First-principles data

compound, system, method, remark, result
an O vacancy near the interface of SiO2 on Si3N4, "2.6 Å into the amorphous SiO2 from interface 2, at a site bonded to 2 Si", TASK, one site in one model; not converged with the cell's size; the same calculation in HSE06 missed its lab check, (+2/0) charge transition level above the a-Si3N4 VBM 0.28 eV
nitrogen vacancy near the interface of silicon (111) with Si3N4, "3.6 Å from interface 2 in a-Si3N4, coordinated by 3 Si", HSE06, one site in one model; one charge is only metastable; the glass itself may hold the carrier; includes a wider rearrangement of the stack; the carrier is trapped on other atoms nearby; its rebonding leaves an atom further out short of a bond; not converged with the cell's size; this method missed its lab check, (+1/0) charge transition level above the a-Si3N4 VBM 2.75 eV; energy from the +1/0 transition level up to the amorphous Si3N4 CBM 1.69 eV
•Si≡N3 defect near the interface of Si3N4 on polar-face Al0.25Ga0.75N, "interface 2, Al0.25Ga0.75N (000-1) (N face)/amorphous Si3N4, d = 1.0 Å into the Si3N4", HSE06, one site in one model; this method missed its lab check, (0/-1) charge transition level above the a-Si3N4 VBM 2.91 eV; energy from the 0/-1 transition level up to the amorphous Si3N4 CBM 1.53 eV
vacant N site near the interface of Si3N4 on both polar faces of GaN, "6.0 Å into the GaN from interface 2 (N-face (000-1) GaN against Si3N4), site bonded to 4 Ga", HSE06, one site in one model; this method missed its lab check, "(+1/0) charge transition level above the a-Si3N4 VBM 2.79 eV; energy from the +1/0 transition level up to the amorphous Si3N4 CBM 1.66 eV; trap energy ET − EV for the 0/-1 transition, with respect to the GaN valence band 3.11 eV; (0/-1) charge transition level below the CBM of GaN 0.10 eV; (0/-1) charge transition level above the a-Si3N4 VBM 2.86 eV; energy from the 0/-1 transition level up to the amorphous Si3N4 CBM 1.58 eV"